[r2SCAN molecular dynamics] (111) surface of aluminum, initially bare, with 7.3 chlorine atoms added per square nanometer, recoil ejection of AlCl from the surface, kick along the outward normal to the group fragment of 1 Al and 1 Cl as a whole with ligands that it shared with its neighbours, which has 8 Al-Al and 1 Cl-Al bonds to the surface and whose Al lies 5.72 Å below the highest atom, 0.83 nm² cell at 0 K, one trajectory after a recoil of 3.503 eV: largest displacement in the slab (as the fragment of 1 Al and 1 Cl comes clear) = 0.76 Å
[PBEsol + non-self-consistent spin-orbit coupling on rescaled r2SCAN geometries] Mo (Im-3m), free-standing 0.46 nm thick (111) film, 5 atomic layers, 300 K, current along [10-1] (remark: not checked against measurements; very sensitive to the Fermi level): σ/σ_bulk (same constant τ) = 0.0703